First-principles data

crystal	symmetry	method	bulk modulus [GPa]
rhombohedral MgIn2SnO6	R3	DFT-r2SCAN	165
monoclinic NbRh	P2/m	DFT-r2SCAN	231